r2SCAN+U predicts that GeK₂MgO₄ [I-4] has an enthalpy of formation of -2.3 eV atom⁻¹.
GGA-PBE gives EuMgZn [Pnma] a maximum on-site magnetic moment of 6.84 μ_B, a saturation magnetic polarisation Js of 1.11 T, an absolute spin polarisation at the Fermi level of 45 % and an E(lowest non-FM order) − E(FM) of 5 meV per magnetic atom.
HSE predicts that Ba3WO6 [P21/c] has a calculated Eg of 4.3 eV.
r²SCAN predicts that perovskite CaO₃Tc has a mass density of 5.33 g/cm³, a decomposition energy (negative if stable) of -56 meV per atom and an E_coh of 5.81 eV atom⁻¹.